First-principles data

* monoclinic HfO2 in P21/c, As on O's site, on the O site with 3 Hf neighbours at a mean 2.08 Å, net spin 0 μB at charge +7 and 1 μB at charge +6: HISS + one-dimensional multiphonon theory with HSE06 coupling (remark: it has rearranged away from the named sites; one charge is never the lowest (negative U); an unsure charge correction; the carrier changes its orbital on the way; one vibration describes it poorly; from an extrapolated curve; other routes probably dominate; such values missed their lab check badly, and real capture can be far faster) direct multiphonon capture cross-section at 300 K (electron capture at charge +7) 4.3e-15 cm²